Simulation summary

interstitial Na near the interface of amorphous Al2O3 on amorphous InGaZn4O7 (1.4 Å into the amorphous Al2O3 from interface 1, bonded to 6 O at charge +1) was studied in DFT-r2SCAN (remark: one site in one model; shallow levels aren't counted), where its most stable charge state over the full EF range of the a-InGaZn₄O₇ bandgap equals 1 e.

interstitial F atom in the vicinity of the a-HfO₂/a-InGaZn₄O₇ interface (6.1 Å into the amorphous InGaZn4O7 from interface 1, bonded to 1 In + 1 Zn at charge -1) was studied in TASK (remark: one site in one model; shallow levels aren't counted), where its most stable charge state over the full EF range of the a-InGaZn₄O₇ bandgap equals -1 e.